DFT results

Q: What does r²SCAN+rVV10 give for a surface Ga atom (bonded to 3 O, and to C of the adsorbate; 1.2 Å below the adsorbate-free surface's top heavy atom) beside reacted CF2 (split into CF (on Ga and O) and F (on Ga and Zn)) on pristine am-InGaZnO4 surface (surface coverage 0.86 nm⁻²) (remark: one small patch, and a learned potential made the glass; other products may be lower)?
A: The minimum Ga–O bond length is 1.81 Å, the maximum Ga–O bond length is 1.87 Å and the Ga–C(ads) bond length is 2.04 Å.

Task: estimate the r²SCAN+rVV10 result for a surface Ga atom (bonded to 3 O, and to Cl of the adsorbate; 0.1 Å below the adsorbate-free surface's top heavy atom; one of 2 alike) beside the adsorbed product of the step HfCl4 → HfCl3* + Cl* on bare (010) face of beta-Ga2O3 (surface coverage 0.73 nm⁻²) (remark: the surface is metastable, as it has a lower form; the product may have lower forms).
Answer: minimum Ga–O bond length 1.80 Å, maximum Ga–O bond length 1.86 Å and Ga–Cl(ads) bond length 2.38 Å